Task: estimate the DFT-r2SCAN result for CaRuPtSi₂ in I-4m2, #119.
Answer: a 4.100 angstrom, lattice parameter c 10.05 angstrom, crystal density 7.718 g/cc and avg. NN distance rNN 2.555 angstrom

Q: What does LAK give for Y₆Sc₂CN in P4/mmm, #123?
A: The mean density of states in a window of roughly ±0.2 eV centred on EF is 1.321 states/eV per atom.

Task: estimate the SevenNet-0 (machine-learned potential) result for Hf₄Ru₂NiGa in R-3m, #166.
Answer: single-crystal elastic constant C44 21.78 GPa, isotropic Poisson ratio (VRH) 0.429, longitudinal sound speed in the polycrystalline material 3.673 km s⁻¹, shear sound speed (polycrystalline) 1.296 km s⁻¹ and ΘD (elastic) 169.3 K

Task: estimate the DFT-r2SCAN result for RbCsAg₂Te₂ in P-3m1, #164.
Answer: volume per atom 36 Å³/atom